Simulation summary

1. ZnGeN2 (space group R-3m): DFT-PBEsol elastic constant C13 95.25 GPa, elastic constant C33 422.6 GPa, elastic constant C44 54.72 GPa, Poisson's ratio (Voigt–Reuss–Hill average) 0.297, speed of sound (longitudinal, polycrystalline) 6.961 km s⁻¹, v_t (polycrystal) 3.741 km s⁻¹
2. Mo3V2Zr (space group Cmmm): DFT (LDA) D(E) averaged from about 0.2 eV below to about 0.2 eV above E_F 0.995 states/eV per atom
3. ordered Ga0.2Al0.8N (space group Imm2), +1% [100] uniaxial strain, lateral dimensions fixed: DFT-r2SCAN mean nearest-neighbour distance 1.896 Å, shortest bond length from Ga to its first coordination sphere 1.951 Å, d_max from Ga to its first coordination shell 1.960 Å
4. CaSiAs2 (space group I-42d): DFT-PBEsol ΔE_f -0.6 eV/atom
5. ordered Mg0.75Zn0.25O (space group P3m1), +2% [0001] uniaxial strain, lateral dimensions fixed: DFT (LDA) calculated E_g 2.0 eV
6. WNbS2Te2 (space group P3m1): r2SCAN+rVV10 (remark: without LO-TO splitting) highest-frequency Γ mode without LO–TO splitting 377 cm-1
7. TiTa3Zr4Ge4 (space group I-42m): r2SCAN+SOC V/N 18 Å3/atom
8. cubic double perovskite NbAlSr2O6, +3% (111) biaxial strain: DFT-HSE06 calculated E_g 4.3 eV